First-principles data

Zr₃GeO₈ (P-43m) was studied in DFT (PBEsol), where its K_0 equals 233 GPa.